formula, symmetry, case, method, remark, result
Fe4TiMg, F-43m, uniaxial strain ε = -0.5% along [111], DFT-LDA, -, elastic strain energy 0.257 meV per atom; axial stress under uniaxial loading (tensile positive) -1.443 GPa
CuAuPt4Co2, P4mm, biaxially strained by +1.5% in the (110) plane, PET-OMat-S (machine-learned potential), -, "elastic strain energy 3.727 meV per atom; average in-plane normal stress (+ tensile, − compressive) 2.627 GPa"
Sb2Si3S9, P63/m, +1% biaxial strain in the (0001) plane, PET-MAD-S 1.6+D3(BJ) (machine-learned potential), -, "elastic strain energy 0.867 meV per atom; average in-plane normal stress (+ tensile, − compressive) 0.546 GPa"
ordered Zr0.5Ti0.5O2, P-42_1m, uniaxial strain ε = -1% along [001], rigid-ion Morse (force field), -, elastic strain energy 1.483 meV per atom; axial stress under uniaxial loading (tensile positive) -4.174 GPa
Ge6SSe3Te2, P3m1, "+3% biaxial strain in the (0001) plane, other dimensions held", GGA-PBEsol, doubtful: two programs disagree under PBEsol, elastic strain energy 16.08 meV per atom
WK4O5, I4, biaxially strained by -1% in the (110) plane, GGA-PBEsol, -, "elastic strain energy 0.928 meV per atom; average in-plane normal stress (+ tensile, − compressive) -0.692 GPa"
Si8C2SnGe5, Fmm2, +0.75% shear strain between [100] and [010], PET-OMat-S (machine-learned potential), -, elastic strain energy 0.175 meV per atom; tangential stress 0.335 GPa
ordered Hf0.5Zr0.5CuGa, P-6m2, uniaxial strain ε = -0.5% along [0001], MACE-MPA-0 (machine-learned potential), -, elastic strain energy 0.136 meV per atom; axial stress under uniaxial loading (tensile positive) -0.525 GPa
ordered MoS0.5Se1.5, P3m1, biaxially strained by +3% in the (0001) plane, r2SCAN+D3(BJ), -, "elastic strain energy 24.72 meV per atom; average in-plane normal stress (+ tensile, − compressive) 6.536 GPa"
SrLi2K2P2, R-3m, "under biaxial strain of -3% in the (0001) plane, other dimensions fixed", r2SCAN meta-GGA, "doubtful: a control may not isolate what it is meant to, or may not be quite as described", "elastic strain energy 10.34 meV per atom; average in-plane normal stress (+ tensile, − compressive) -1.782 GPa"
half-Heusler PtTiGe, F-43m, biaxially strained by +1.2% in the (110) plane, PET-OMat-S (machine-learned potential), -, "elastic strain energy 3.949 meV per atom; average in-plane normal stress (+ tensile, − compressive) 2.887 GPa"
L12 PdCu3, Pm-3m, +1.5% uniaxial strain along [110], GGA-PBEsol, -, elastic strain energy 1.288 meV per atom; axial stress under uniaxial loading (tensile positive) 2.329 GPa
ordered Sn0.5Si0.125Ge0.375, R3m, uniaxial strain ε = +0.75% along [0001], MACE-MPA-0 (machine-learned potential), -, elastic strain energy 0.321 meV per atom; axial stress under uniaxial loading (tensile positive) 0.479 GPa
Sr6Pt2Au, P-31m, +1.2% biaxial strain in the (0001) plane, r2SCAN meta-GGA, -, "elastic strain energy 1.604 meV per atom; average in-plane normal stress (+ tensile, − compressive) 0.550 GPa"
CuTiB, P-3m1, biaxially strained by -1.5% in the (0001) plane, PET-MAD-S 1.6 (machine-learned potential), -, "elastic strain energy 4.802 meV per atom; average in-plane normal stress (+ tensile, − compressive) -4.592 GPa"
CrRaS2, P4/nmm, biaxially strained by +4.5% in the (001) plane, DFT-LDA, -, "elastic strain energy 45.58 meV per atom; average in-plane normal stress (+ tensile, − compressive) 6.283 GPa"
HfGeO4, I41/a, +2.25% shear strain between [110] and [001], PET-OMAD-S (machine-learned potential), -, elastic strain energy 1.221 meV per atom; tangential stress 1.708 GPa
MgNaSb, P4/nmm, uniaxial strain ε = +2% along [110], PET-OMAD-S+D3(BJ) (machine-learned potential), -, elastic strain energy 1.243 meV per atom; axial stress under uniaxial loading (tensile positive) 0.782 GPa
MgPb3Sn2S6, P3m1, -1% biaxial strain in the (0001) plane, SG4, -, "elastic strain energy 1.065 meV per atom; average in-plane normal stress (+ tensile, − compressive) -0.675 GPa"
GaAuNa2F6, C2/m, "under biaxial strain of +1% in the (100) plane, other dimensions fixed", GGA-PBEsol, -, "elastic strain energy 0.120 meV per atom; average in-plane normal stress (+ tensile, − compressive) 0.648 GPa"
Ba2NaO6At, Fm-3m, uniaxial strain ε = -3.6% along [001], r2SCAN meta-GGA, -, elastic strain energy 9.790 meV per atom; axial stress under uniaxial loading (tensile positive) -5.805 GPa
L10 PtNi, -, "under biaxial strain of +2.4% in the (100) plane, other dimensions fixed", PET-OMat-S (machine-learned potential), -, "elastic strain energy 21.05 meV per atom; average in-plane normal stress (+ tensile, − compressive) 9.976 GPa"
Cd3SSe2, P3m1, uniaxial strain ε = +3.6% along [0001], r2SCAN meta-GGA, -, elastic strain energy 6.618 meV per atom; axial stress under uniaxial loading (tensile positive) 2.299 GPa
Gd2B3C2, Cmmm, uniaxial strain ε = -0.75% along [001], CHGNet 0.3.0 (machine-learned potential), -, elastic strain energy 0.279 meV per atom; axial stress under uniaxial loading (tensile positive) -0.960 GPa